* h-boron nitride (P6$_{3}$/mmc), B antisite on the N site, at the measured lattice, charge -1, spin 1/2, about C3v symmetry, nucleus: B with 2 N at 1.46 Å and 1 B at 1.57 Å, 1.57 Å from the atom with the most spin, mean of 3 alike: HSE (remark: in a test radical the isotropic part was over 25% off the all-electron value) isotropic ¹¹B hyperfine coupling a -13.8 MHz, axial ¹¹B hyperfine coupling b (A∥ = a + 2b) 5.63 MHz